pristine GaAs(110), surface Ga atom (bonded to 3 As, and to O of the adsorbate; 0.5 Å below the adsorbate-free surface's top heavy atom; one of 2 alike) beside intact adsorbed Si(OEt)4, coverage 0.74 × 10¹⁴ cm⁻² by r2SCAN+rVV10 => minimum Ga–As bond length 2.41 Å, max. Ga-As bond distance 2.46 Å, bond length between surface Ga and adsorbate O 2.18 Å